Simulation summary

CoCuAl3 (P3m1) was studied in PBE, where its heat of formation equals -0.40 eV atom⁻¹. Within WC, LiBGeO4 (I-4) (remark: doubtful: it includes the strain energy of another functional's geometry) is found to have a heat of formation of -2.14 eV atom⁻¹. Within MACE-MPA-0 (machine-learned potential), ZrTaB2 (P4/mmm) is found to have a heat of formation of -0.52 eV atom⁻¹. Within PBEsol, YScAl2N4 (P4mm, no. 99) is found to have a heat of formation of -1.47 eV atom⁻¹. Within LDA, TaPt2Ga (Fm-3m, no. 225) is found to have a heat of formation of -0.45 eV atom⁻¹. ZrVB2 (P4/mmm, no. 123) was studied in PBE, where its heat of formation equals -0.25 eV atom⁻¹. Within MACE-MPA-0 (machine-learned potential), Zr2TiN3 (P-3m1, no. 164) is found to have a heat of formation of -1.71 eV atom⁻¹. tetragonal lithium indium oxide was studied in PBEsol, where its heat of formation equals -1.81 eV atom⁻¹. TiRhCoAl (P4mm) was studied in PBEsol, where its heat of formation equals -0.75 eV atom⁻¹. Pb2SnS2Se (I4/mmm, no. 139) was studied in SCAN, where its heat of formation equals -0.54 eV atom⁻¹. MoPt2 (Immm, no. 71) was studied in PBEsol, where its heat of formation equals -0.40 eV atom⁻¹. Within MS2, NaTaN2 (R-3m, no. 166) (remark: doubtful: it includes the strain energy of another functional's geometry) is found to have a heat of formation of -0.92 eV atom⁻¹.